Computed values

PBE predicts that a nanosheet of PbZn₂GeO₄ (remark: doubtful) has an ionization potential (IP) of 4.3 eV. HSE06@PBE predicts that a neutral Cd interstitial in Cd4SSe2Te in Pm (under -1% of biaxial strain in the (001) plane (on the ordered crystal's own axes), 32-atom cell) has a theoretical largest spacing between adjacent energy levels near the Fermi level of 0.557 eV and a theoretical E_LUMO − E_HOMO of 0.557 eV. r2SCAN gives the (11-20) surface of Li5NCl2 in R-3m (7.2 Å film) an average distance from each atom to its closest neighbor of 2.091 angstrom, a film thickness t from the outermost nuclear positions of 5.673 angstrom and a minimum interatomic distance of 1.869 angstrom. LDA predicts that a neutral Te vacancy in PtSeTe in P3m1 (27-atom cell, from the pure elements) (remark: doubtful: it includes the strain energy of another functional's geometry) has a defect formation enthalpy ΔHf of 2.5 eV.